Simulation summary

## Be3Te2IBr (#122), Li at the Be position
r2SCAN, against HSE06's band edges results
acceptor level position above E_v: 0.62 eV
deepest defect energy level (above the VBM or below the CBM, whichever is closer): 0.62 eV

## Bi3Rh3W5O24 (#1), Nb at the W position
r2SCAN, against HSE06's band edges results
acceptor level position above E_v: 0.51 eV
deepest defect energy level (above the VBM or below the CBM, whichever is closer): 0.51 eV

## ilmenite TiSnO3, Al at the Ti position
a hydrogen-like model (on r2SCAN+rVV10's band mass) results
acceptor level position above E_v: 0.01 eV
deepest defect energy level (above the VBM or below the CBM, whichever is closer): 0.01 eV

## IrTaO4 (#109), Ti at the Ta position
a hydrogen-like model (on r2SCAN's band mass) results
remark: a hydrogen-like estimate
acceptor level position above E_v: 0.03 eV
deepest defect energy level (above the VBM or below the CBM, whichever is closer): 0.03 eV

## Sr2ZnN2 (#139), C at the N position
r2SCAN+rVV10, against HSE06's band edges results
acceptor level position above E_v: 1.07 eV
deepest defect energy level (above the VBM or below the CBM, whichever is closer): 0.62 eV

## Na2Pt2O3 (#92), N at the O position
r2SCAN, against HSE06's band edges results
acceptor level position above E_v: 0.70 eV
deepest defect energy level (above the VBM or below the CBM, whichever is closer): 0.70 eV

## Hf2N2S (#194), Sc at the Hf position
a hydrogen-like model (on r2SCAN's band mass) results
remark: a hydrogen-like estimate
acceptor level position above E_v: 0.01 eV
deepest defect energy level (above the VBM or below the CBM, whichever is closer): 0.01 eV

## Al3SiCN3 (P3m1), Sc on Si's site
r2SCAN, against HSE06's band edges results
acceptor level position above E_v: 1.41 eV
deepest defect energy level (above the VBM or below the CBM, whichever is closer): 1.41 eV

## InAlS3 (Cmc21), P on S's site
r2SCAN+rVV10, against HSE06's band edges results
remark: relaxed again to a b axis 8% shorter than its try's
acceptor level position above E_v: 1.22 eV
deepest defect energy level (above the VBM or below the CBM, whichever is closer): 1.22 eV

## KBiSe2 (#166), Sr at the Bi position
a hydrogen-like model (on r2SCAN+rVV10's band mass) results
remark: a hydrogen-like estimate
acceptor level position above E_v: 0.03 eV
deepest defect energy level (above the VBM or below the CBM, whichever is closer): 0.03 eV

## 3C-SiC (F-43m), Sc on Si's site
r2SCAN, against HSE06's band edges results
acceptor level position above E_v: 0.73 eV
deepest defect energy level (above the VBM or below the CBM, whichever is closer): 0.73 eV

## CuBeBr3 (#136), Se at the Br position
r2SCAN+rVV10, against HSE06's band edges results
acceptor level position above E_v: 1.67 eV
deepest defect energy level (above the VBM or below the CBM, whichever is closer): 1.67 eV

## Sr8(CN2)Te7 (#166), Sb at the Te position
r2SCAN+rVV10, against HSE06's band edges results
acceptor level position above E_v: 1.02 eV
deepest defect energy level (above the VBM or below the CBM, whichever is closer): 1.02 eV

## Ti2ON2 (Iba2), Al on Ti's site
a hydrogen-like model (on r2SCAN's band mass) results
remark: a hydrogen-like estimate
acceptor level position above E_v: 0.01 eV
deepest defect energy level (above the VBM or below the CBM, whichever is closer): 0.01 eV